Calculated properties

compound, space group, case, theory, effective mass of electrons [m_0]
MgZnO2, Cm, "+2% biaxial strain in the (100) plane, other dimensions held", DFT-PBEsol, 0.26
tetragonal Sc2O2Se, I4/mmm, -, mBJ, 8.00
melilite-type ZnBa2Ge2O7, -, -, AM05, 0.37
orthorhombic InSc2YN4, Cccm, -, DFT-PBE, 0.29